formula  space group  case  method  remark  result
amorphous TiO<sub>2</sub> surface bearing 4.1 OH groups per nm²  -  MoCl5 adsorbed on a full inhibitor layer of acetic acid (bound by AcOH + OH* → C2H3O2* + H2O; 4.1 per nm²), cell footprint 1.46 nm²  transition-state theory on HSE06-D3(BJ)//r²SCAN+rVV10  not checked against measurements; one patch of a glass that a learned potential made; with estimated vibrations  Arrhenius activation energy for molecular desorption (400 °C) 1.01 eV; log10 of the first-order rate constant for molecular desorption in s⁻¹ at 250 °C 8.6; log10 of the first-order rate constant for molecular desorption in s⁻¹ at 400 °C 10.8; log10 of the first-order rate constant for molecular desorption in s⁻¹ at 550 °C 12.1
gaseous ScCl2I  -  name: dichloroiodoscandium  binary-encounter-Bethe (BEB) theory on Hartree-Fock orbitals with an ωB97M-V threshold  not checked against measurements; Hartree-Fock's electronic state may differ from DFT's  total EI cross section (10 eV) 0.00589 Å²; total EI cross section (12 eV) 0.662 Å²; total EI cross section (15 eV) 2.83 Å²; total EI cross section (20 eV) 6.66 Å²; total EI cross section (30 eV) 11.0 Å²; total EI cross section (50 eV) 13.9 Å²
gas-phase reaction SiH3CH3 → SiH2CH3 + H  -  -  rev-vdW-DF2//PBE0-D3(BJ)  not checked against measurements  enthalpy of reaction at 298 K 378.7 kJ/mol
gaseous Ru(PhEt)(C4H6)⁺  -  doublet, cation of: (butadiene)(ethylbenzene)ruthenium  ωB97X-D3(BJ)  -  shortest center-to-ligand Ru-C distance 2.149 Å; longest center-to-ligand Ru–C distance 2.289 Å; C4H6-Ru-PhEt angle 162 degrees
V_O in a-In-Ga-Zn-O (In:Ga:Zn = 1:4:1)  -  174-atom model no. 2  DFT-r2SCAN  a learned potential made the glass; not checked against measurements  percolation threshold energy for long-range hopping above the most stable site, charge state +2 1.17 eV
amorphous oxide with a metal composition of In:Ga:Zn = 1:1:4  -  In atom (bonded to 6 O; 3.98 Å from the defect) at interstitial H (charge -1; as a hydroxyl; nearest metals Zn at 2.4 Å, Zn at 2.4 Å, Ga at 3.1 Å, In at 3.4 Å and Ga at 3.4 Å)  LAK on r²SCAN geometries  such values missed their lab check, which had only other elements; a learned potential made the glass; metals trap two of the electrons, and in HSE06 such forms are almost never as stable as charge +1  QCC C_Q for In-115 331 MHz
an isolated pair of neutral Zn and Sr atoms  -  lowest electronic state found, positive if the Sr end is positive  scalar-relativistic r²SCAN  -  permanent dipole moment (PDM) at R = 3.25 Å -0.30 D; permanent dipole moment (PDM) at R = 3.5 Å -0.03 D
InGaZnO<sub>4</sub>  P2/m  Si at the Ga position next to Li at the Zn position, Ga and Zn ordered in rows, charge +1, spin 1/2, about C1 symmetry, nucleus: Li with 4 O at 1.92 to 2.11 Å, part of the defect, 2.02 Å from the atom with the most spin  DFT-HSE06  -  isotropic HFCC of ⁷Li -3.02 MHz; anisotropic ⁷Li hyperfine constant b (A∥ = a + 2b) 2.56 MHz; ⁷Li quadrupolar coupling constant C<sub>Q</sub> 0.14 MHz; integrated spin magnetization in the atom's Voronoi volume -0.005 electrons; p-orbital spin population in the atom's PAW sphere -0.001 electrons
H-terminated 4H-SiC(0001) with bilayer steps  -  reaction SiH2Cl2(g) + H* → SiH2Cl* + HCl(g) (exchange with a surface group; the two bonds swap partners) at a surface C atom at a step's edge, cell cross-section 2.62 nm² parallel to the surface  transition-state theory on ωB97M-V//r²SCAN+rVV10  not checked against measurements  base-10 logarithm of the per-site rate (s⁻¹, per free site) of barrier crossing from the gas at 1 Torr and 1100 °C -8.1; base-10 logarithm of the per-site rate (s⁻¹, per free site) of barrier crossing from the gas at 1 Torr and 1350 °C -6.2; base-10 logarithm of the per-site rate (s⁻¹, per free site) of barrier crossing from the gas at 1 Torr and 1600 °C -4.7; log k (base 10, s⁻¹) referenced to the adsorbed state, T = 1100 °C 0.8
second transition state in the aqueous cleavage of the Al-N bond of [Al(OH)3-NH2]⁻ (a cluster model of AlN in an alkali) by H2O2 (keeping its O-O bond)  -  3 further explicit waters, etchant at 1 mol/L, a path on which the metal first binds the new group; at this point: Al-N breaks  ωB97M-V/SMD//B3LYP-D4  -  WBI of the Al–N bond to the leaving group 0.10; IAO partial charge of the central Al 1.46 e; IAO charge on the leaving N -0.84 e
clean Ru(0001)  -  Cl atom (in BCl2; bonded to B, and to Ru of the surface; one of 2 alike) of the adsorbed product of the step BCl3 → BCl2* + Cl*, θ = 0.99 nm⁻²  RPBE ΔSCF on r²SCAN+rVV10 geometries  its lab check passed, but had no case like this; the product may have lower forms  Cl 2p3/2 XPS peak position on a Fermi-referenced binding-energy scale calibrated with one measured line 199.15 eV
alpha-Al<sub>2</sub>O<sub>3</sub>  -  H interstitial defect next to Mg at the Al position, charge +2, spin 1, about C1 symmetry, nucleus: O with 3 Al at 1.90 to 1.99 Å, with the most spin  r²SCAN on HSE06 geometries  in a test radical the isotropic part was over 25% off the all-electron value  isotropic ¹⁷O HFCC -47.2 MHz; ¹⁷O dipolar hyperfine coupling T (A∥ = a<sub>iso</sub> + 2T) -54.4 MHz
Si-terminated TiSi(210) slab with CH<sub>3</sub>CH<sub>2</sub>CHC adsorbed (bulk axes b < c < a)  -  -  optB88-vdW//rev-vdW-DF2  the same calculation in rev-vdW-DF2 missed its lab check  formation energy with CH<sub>4</sub>(g) and H<sub>2</sub>(g) as reference states 3.19 eV
bare TiN(100) vs. amorphous SiO<sub>2</sub> (4.1 OH nm⁻²)  -  initial uptake of HfCl4 after the inhibitor ethanol (100 Pa; a full layer wherever it stays), precursor pressure at the surface 10 Pa  transition-state theory on optB88-vdW//r²SCAN+rVV10 (no better than guessing on published processes)  r2SCAN+rVV10 missed its lab check on sticking probabilities; first steps on ideal surfaces, not a film's selectivity; one patch of a glass that a learned potential made; the slab has a lower form; this approach missed its lab check on selectivity; uptake on TiN(100) is rough  log₁₀ of the uptake selectivity ratio, TiN(100) over SiO<sub>2</sub>, at 150 °C -16.3; log₁₀ of the uptake selectivity ratio, TiN(100) over SiO<sub>2</sub>, at 250 °C -14.0
Si-O scission by OH⁻(aq) in Si(OH)<sub>3</sub>-OZr(OH)<sub>3</sub> (Zr silicate cluster)  -  explicit solvation by 3 further H2O, 1 mol dm⁻³ etchant, by an associative mechanism  ωB97M-V/C-PCM//B3LYP-D4  this method missed its lab check; in ωB97M-V/SMD it lies below a neighboring minimum, so is no barrier from that side; includes the metal's uptake of water; the metal may hold too few waters; forms with a further bridge, which can be much lower, were left out  G(TS2) − G(separated reactants) for H transfer at 25 °C -32.2 kJ/mol
cleavage of hydrogen from surface-bound COH, with CO and H both staying adsorbed, on Mo<sub>3</sub>Si(110) terminated by silicon  -  -  RPBE//rev-vdW-DF2  -  reaction barrier measured from the adsorbed reactant 0.44 eV
a-GaZnO (Ga:Zn = 1:1)  -  H atom (neighbours Ga at 1.61 Å (which has 3 O), Zn at 1.86 Å (3 O); nearest O at 2.63 and 2.66 Å) at an O vacancy holding one H (charge 0; as H on metal; the missing O was bonded to 2 Ga and 2 Zn; nearest metals Ga at 1.8 Å, Ga at 1.8 Å, Zn at 2.3 Å, Zn at 2.3 Å and Zn at 3.5 Å)  DFT-r2SCAN  a learned potential made the glass; this form is never the stable one in HSE06  s contribution to the local spin moment in the PAW sphere 0.020 electrons
the reaction NH3* → NH2* + H* on Ir(111) precovered with 5.8 NH per nm²  -  1.03 nm² cell  harmonic transition-state theory on rev-vdW-DF2  this method missed its lab check on clean surfaces' barriers  log10 of the forward rate constant in s⁻¹ at 200 °C 3.4; log10 of the forward rate constant in s⁻¹ at 300 °C 5.0; log10 of the forward rate constant in s⁻¹ at 400 °C 6.1; base-10 logarithm of the per-site reverse rate constant in s⁻¹ at 300 °C and unit coverages 7.7; log10 of the reactive uptake coefficient at 300 °C, excluding site blocking by the layer -5.8
clean ruthenium (0001) versus OH-terminated amorphous SiO<sub>2</sub> (4.1 OH/nm²)  -  initial uptake of tricarbonyl(trimethylenemethane)ruthenium after the inhibitor acetylacetone (enol) (100 Pa; a full layer wherever it stays), precursor pressure at the surface 10 Pa  transition-state theory on r²SCAN+rVV10 (no better than guessing on published processes)  this method missed its lab check on sticking probabilities; first steps on ideal surfaces, not a film's selectivity; one patch of a glass that a learned potential made; the limits are for a further step that takes 1 s or no time; the reference surface relaxed to a lower form; the slab has a lower form; this approach missed its lab check on selectivity; uptake on Ru(0001) is rough  lower bound on the uptake rate on Ru(0001) relative to that on SiO<sub>2</sub> at 250 °C, as log10 -0.1; lower bound on the uptake rate on Ru(0001) relative to that on SiO<sub>2</sub> at 350 °C, as log10 0.1; upper estimate of log10 of the uptake rate on Ru(0001) relative to SiO<sub>2</sub> at 250 °C 1.4; upper estimate of log10 of the uptake rate on Ru(0001) relative to SiO<sub>2</sub> at 350 °C 3.4
near-interface O vacancy in SiO<sub>2</sub>/4H-SiC(1-100)  -  site in the amorphous SiO<sub>2</sub> film, 4.6 Å off interface 2, CN = 2 (Si)  DFT-HSE06  one site in one model; one charge is only metastable; this method missed its lab check; includes rebonding  E<sub>opt</sub>(-2 → -1) above E<sub>V</sub> of 4H-SiC 2.31 eV; relaxation energy after the vertical transition from charge -2 to -1 1.53 eV; mass-weighted structural difference between the equilibrium geometries in charge states -1 and -2 11.4 amu^½ Å
bare (110) face of RuAl  -  Si atom (bonded to N and 3 C) of intact adsorbed SiMe3(NMe2), θ = 1.00 nm⁻²  PBEsol ΔSCF on r²SCAN+rVV10 geometries  not checked against measurements; the hole is probably overscreened in this small cell  core-level Si 2p3/2 binding-energy shift (relative to Si bonded to N and 3 C in gaseous SiMe3(NMe2), after adding the adsorbate-free surface's work function) 0.01 eV
polar orthorhombic Hf<sub>0.5</sub>Zr<sub>0.5</sub>O<sub>2</sub> (space group 29) with cation-site Sc at 12.5% and compensating O vacancies on 3.12% of the O sublattice  -  film orientation (001), biaxial strain 0%, alloy model: one Hf<sub>14</sub>Zr<sub>14</sub>Sc<sub>4</sub>O<sub>62</sub> SQS, domain state: single, tensor axes: 1 = long axis, 3 = P direction from the fluorite reference  DFT-PBEsol  not checked against measurements  elastic tensor component C<sub>11</sub> 326 GPa; elastic tensor component C<sub>22</sub> 378 GPa; elastic tensor component C<sub>33</sub> 390 GPa; elastic tensor component C<sub>23</sub> 130 GPa; elastic tensor component C<sub>13</sub> 109 GPa; elastic tensor component C<sub>12</sub> 138 GPa
metathesis reaction TiF<sub>4</sub> + AlH<sub>3</sub> → TiHF<sub>3</sub> + AlH<sub>2</sub>F in the gas phase  -  -  ωB97M-V//ωB97X-D3(BJ)  -  κ<sub>Eckart</sub> (highest TS, 100 °C) 1; κ<sub>Eckart</sub> (highest TS, 200 °C) 1; κ<sub>Eckart</sub> (highest TS, 300 °C) 1; κ<sub>Eckart</sub> (highest TS, 400 °C) 1
gaseous TeO3⁻  -  doublet, anion of: tellurium trioxide  ωB97X-D3(BJ)  -  harmonic wavenumber of normal mode 1 of 6 in order of increasing frequency 266 1/cm; harmonic wavenumber of normal mode 2 of 6 in order of increasing frequency 268 1/cm; harmonic wavenumber of normal mode 3 of 6 in order of increasing frequency 273 1/cm; harmonic wavenumber of normal mode 4 of 6 in order of increasing frequency 787 1/cm; harmonic wavenumber of normal mode 5 of 6 in order of increasing frequency 787 1/cm; harmonic wavenumber of normal mode 6 of 6 in order of increasing frequency 804 1/cm